* LaNi2Si (R-3m): phonons alone in r²SCAN, at 300 K mean free path of electrons at 300 K in r2SCAN 7.6 nm